Calculated properties

Cs3Ag3As2 (R-3m), temperature: 600, doping: 19 / PBEsol / calculated band gap of the bands used, negative for an overlap: 1.36 eV
Cu₃VO₄ (I4̄2m), temperature: 900, doping: 19 / r2SCAN's bands with HSE06's correction to the gap (without spin-orbit coupling) / calculated band gap of the bands used, negative for an overlap: 1.81 eV
SbAsTe₃ (P3m1), temperature: 300, doping: 18 / r2SCAN's bands with HSE06's correction to the gap (without spin-orbit coupling) / calculated band gap of the bands used, negative for an overlap: 0.53 eV
Na₂CuSb (Cmcm), temperature: 600, doping: 19 / r2SCAN's bands with HSE06's correction to the gap (without spin-orbit coupling) / calculated band gap of the bands used, negative for an overlap: 0.98 eV
Li₃CuTiSe₄ (P4̄2m), temperature: 600, doping: 21 / r2SCAN's bands with HSE06's correction to the gap (without spin-orbit coupling) / calculated band gap of the bands used, negative for an overlap: 2.37 eV